{"compound": "alpha-Al2O3", "space_group": "R-3c", "system": "H_i–C_O pair, N↑ − N↓ equivalent to 0 μB at q = +1 and 1 μB at q = 0", "method": "DFT-r2SCAN", "remark": "a lower electronic state was found; one vibration describes it poorly; such barriers missed their lab check, and real ones can be far lower", "ΔEb for hole capture, q = 0 (classical, from potential energy curves along the configuration coordinate) [eV]": 0.00}
{"compound": "Nb4N3", "space_group": "I4/mmm", "system": "Ti on Nb's site, the lowest of the inequivalent sites", "method": "DFT-r2SCAN", "remark": "not checked against measurements", "dissolution energy of Ti with elemental bulk Ti and Nb as reference states [eV]": -1.22}
{"compound": "low-cristobalite SiO2 (101) facet terminated by single silanols at 4.9/nm²", "system": "C atom (in C6H18N3O3Zr; bonded to 3 H and N; one of 5 alike) of the adsorbed product of the step O-Zr(NMe2)3* + O3 → O-Zr(NMe2)2(NMeCH2-OOOH)* (earlier: Zr(NMe2)4 binds at O-H and loses NMe2 as HNMe2), at a coverage of 0.61/nm²", "method": "PBEsol ΔSCF on r²SCAN+rVV10 geometries", "remark": "its lab check passed, but had no case like this; the product may have lower forms", "C 1s core-level binding energy (CLBE, from the surface's pre-adsorption vacuum level, aligned to one measured peak) [eV]": 290.83}
{"compound": "bare CoSi2(111), ending in a Si-Co-Si trilayer", "system": "surface Co atom (bonded to 7 Si, and to Hf of the adsorbate; 0.6 Å below the adsorbate-free surface's top heavy atom; one of 3 alike) beside reacted HfI4 (split into HfI3 (on Co and Si) and I (on Co and Si)), coverage 0.91 per nm²", "method": "r²SCAN ΔSCF on r²SCAN+rVV10 geometries", "remark": "its lab check passed, but had no case like this; its calibration, in a metal, may not carry over; other products may be lower", "Co 2p3/2 core-level binding energy relative to EF (calibrated against one experimental peak) [eV]": 778.45}